Computed values

formula	system	theory	distance from Zn to its nearest bonded O neighbour [Å]	d_max(Zn–O) [Å]	distance from surface Zn to the bonded O atom of the adsorbate [Å]
clean wurtzite ZnO(10-10)	surface Zn atom (bonded to 3 O, and to O of the adsorbate; level with the adsorbate-free surface's top heavy atom) beside intact adsorbed EtOH, areal coverage of 0.75 per square nanometer	r²SCAN+rVV10	1.87	2.00	2.02